Calculated properties

Formula; Case; Method; Remark; d(O–O) [Å]; Largest harmonic vibrational wavenumber with only the defect atoms free to move [cm^-1]; Average net Bader charge on that O [e]
interstitial O in amorphous In-Zn-O with an In/Zn atomic ratio of 2/1; charge 0, as a peroxide ion, with O bonded to Zn at 2.02 Å, In at 2.31 Å, and O bonded to In at 2.12 Å, Zn at 2.15 Å, Zn at 2.16 Å; DFT (r2SCAN); a learned potential made the glass; 1.509; 838; -0.72
interstitial O2 molecule in amorphous In-Ga-Zn oxide (In:Ga:Zn = 2:1:2); charge -1, as a superoxide ion, with O bonded to In at 2.40 Å, In at 2.61 Å, and O bonded to Zn at 2.00 Å; DFT (r2SCAN); a learned potential made the glass; 1.326; 1164; -0.39
self-trapped hole center in the peroxide configuration (q = +2) in amorphous In-Ga-Zn oxide (3:1:2 cation ratio); charge +2, as a peroxide ion, with O bonded to In at 2.17 Å, In at 2.22 Å, and O bonded to Ga at 1.91 Å, Zn at 2.04 Å; DFT (r2SCAN); "a learned potential made the glass; the holes would rather be in the valence band"; 1.489; 866; -0.71
interstitial O in amorphous In-Zn oxide (In:Zn = 5:1); charge 0, as a peroxide ion, with O bonded to In at 2.11 Å, In at 2.27 Å, and O bonded to Zn at 2.15 Å, In at 2.23 Å, In at 2.23 Å; DFT (r2SCAN); a learned potential made the glass; 1.464; 898; -0.71
interstitial O2 molecule in amorphous In-Ga-Zn oxide (In:Ga:Zn = 4:1:1); charge 0, as a triplet O2 molecule, with O bonded to no metal, and O bonded to In at 2.48 Å; DFT (r2SCAN); a learned potential made the glass; 1.217; 1472; -0.09
molecule of O2 occupying an interstice of the amorphous In2O3 network; charge -1, as a superoxide ion, with O bonded to In at 2.17 Å, In at 2.32 Å, and O bonded to In at 2.46 Å; DFT (r2SCAN); "a learned potential made the glass; in a larger cell the conduction band may take its electrons"; 1.322; 1153; -0.40
interstitial O in amorphous In-Zn-O with an In/Zn atomic ratio of 1/1; charge 0, as a peroxide ion, with O bonded to Zn at 1.97 Å, In at 2.33 Å, In at 2.40 Å, and O bonded to In at 2.17 Å, Zn at 2.35 Å, In at 2.38 Å; DFT (r2SCAN); a learned potential made the glass; 1.500; 845; -0.72
interstitial O2 molecule in amorphous In-Ga-Zn oxide (In:Ga:Zn = 4:2:3); charge -1, as a superoxide ion, with O bonded to In at 2.40 Å, and O bonded to Ga at 2.03 Å, In at 2.60 Å; DFT (r2SCAN); a learned potential made the glass; 1.317; 1206; -0.40
holes self-trapped as a peroxide in the +2 charge state in amorphous indium gallium oxide (In:Ga atomic ratio 3:1); charge +2, as a peroxide ion, with O bonded to In at 2.19 Å, In at 2.19 Å, In at 2.27 Å, and O bonded to In at 2.23 Å, In at 2.23 Å, In at 2.54 Å; DFT (r2SCAN); a learned potential made the glass; 1.508; 835; -0.73
interstitial O2 molecule in amorphous In-Ga-Zn oxide (In:Ga:Zn = 2:1:1); charge -2, as a peroxide ion, with O bonded to Zn at 2.04 Å, Zn at 2.26 Å, In at 2.48 Å, and O bonded to Ga at 2.08 Å, In at 2.29 Å; DFT (r2SCAN); a learned potential made the glass; 1.486; 861; -0.72
molecular O2 at an interstitial site in a-In-Ga-O (In:Ga atomic ratio 1:1); charge -2, as a peroxide ion, with O bonded to Ga at 1.87 Å, and O bonded to Ga at 1.96 Å, In at 2.43 Å; DFT (r2SCAN); a learned potential made the glass; 1.473; 908; -0.72
an interstitial O2 molecule in amorphous InGaZnO4 (cooled at 270 K/ps); charge -1, as a superoxide ion, with O bonded to In at 2.41 Å, In at 2.46 Å, and O bonded to In at 2.39 Å; DFT (r2SCAN); a learned potential made the glass; 1.321; 1172; -0.38